First-principles data

Q: What does DFT-r2SCAN give for Co4 Fe1 Mn3 (104) in P4/mmm, No. 123?
A: The surface energy is 2.48 J/m2.

Q: What does r²SCAN+rVV10 give for Ba1 S3 Sn1 (11-2) in P2<sub>1</sub>/c, No. 14?
A: The surface energy is 0.41 J/m2.

Task: estimate the DFT-r2SCAN result for the (11-1) surface of NiTeO4 in P21/c.
Answer: surface energy 1.03 J/m2

Q: What does DFT-r2SCAN give for C2 Ga1 Hf4 (0001) in P6<sub>3</sub>/mmc, No. 194?
A: The surface energy is 1.91 J/m2.

Q: What does DFT-r2SCAN give for Mg3 O7 Sn2 (010) in Cmc2<sub>1</sub>, No. 36?
A: The surface energy is 1.50 J/m2.

Q: What does DFT-r2SCAN give for Hf2 N2 Ti1 (101) in C2/m, No. 12?
A: The surface energy is 2.02 J/m2.

Q: What does r²SCAN+rVV10 give for Bi3 Cu1 Ti5 (11-20) in P6<sub>3</sub>/mcm, No. 193?
A: The surface energy is 1.42 J/m2.

Q: What does DFT-r2SCAN give for Au2 Ca2 Pb1 (211) in P4/mbm, No. 127?
A: The surface energy is 0.70 J/m2.

Q: What does DFT-r2SCAN give for B1 C4 Cu1 N4 (211) in P-43m, No. 215?
A: The surface energy is 0.39 J/m2.

Q: What does DFT-r2SCAN give for N2 Ta1 Y1 (011) in Pnma, No. 62?
A: The surface energy is 1.92 J/m2.

Task: estimate the DFT-r2SCAN result for Ca1 Cd2 (010) in Imma, No. 74.
Answer: surface energy 0.74 J/m2

Q: What does DFT-r2SCAN give for Al1 Sb1 Te1 Zn1 (11-20) in R3m, No. 160?
A: The surface energy is 0.48 J/m2.

Task: estimate the r²SCAN+rVV10 result for CuAu-I ordered In<sub>0.5</sub>Ga<sub>0.5</sub>As (100) in P-4m2, No. 115.
Answer: surface energy 0.75 J/m2

Q: What does DFT-r2SCAN give for Co1 Si2 Y1 (151) in Cmcm, No. 63 (no spin)?
A: The surface energy is 1.70 J/m2.

Q: What does r²SCAN+rVV10 give for the (112) surface of Cu2CdGeTe4 in I-42m (remark: may be polar)?
A: The surface energy is 0.51 J/m2.

Task: estimate the DFT-r2SCAN result for the (101) surface of CaAuIn in Pnma.
Answer: surface energy 0.76 J/m2

Task: estimate the DFT-r2SCAN result for the (10-11) surface of TiFe6Ge6 in P6/mmm.
Answer: surface energy 1.44 J/m2

Q: What does DFT-r2SCAN give for As2 Cu1 Th1 (101) in P4/nmm, No. 129?
A: The surface energy is 1.03 J/m2.

Q: What does DFT-r2SCAN give for F6 Ga1 Nb1 (01-12) in R-3, No. 148?
A: The surface energy is 0.03 J/m2.

Task: estimate the DFT-r2SCAN result for La<sub>2</sub>Zr<sub>2</sub>O<sub>7</sub> pyrochlore (331).
Answer: surface energy 1.24 J/m2

Q: What does DFT-r2SCAN give for low-cristobalite GaPO<sub>4</sub> (110)?
A: The surface energy is 1.00 J/m2.

Q: What does DFT-r2SCAN give for the (601) surface of MgZr4O9 in C2/m (remark: may be polar)?
A: The surface energy is 1.38 J/m2.

Q: What does DFT-r2SCAN give for Ga8 La3 (017) in Immm, No. 71?
A: The surface energy is 0.96 J/m2.

Task: estimate the DFT-r2SCAN result for the (102) surface of HfCuGeAs in P4/nmm.
Answer: surface energy 1.23 J/m2